First-principles data

crystal; case; functional; remark; mean S-Zr ICOHP (added S bonded to 3 Zr) [eV]; mean S-Zr bond order ICOBI (added S bonded to 3 Zr)
rearranged form of bare monoclinic ZrO2(001), after replacing 8.4 O per nm² by S; periodic surface cell, 1.07 nm² in area; r2SCAN+rVV10; "a rebuilt layer, which a real surface needn't reach; from a provisional projection"; -3.55; 0.67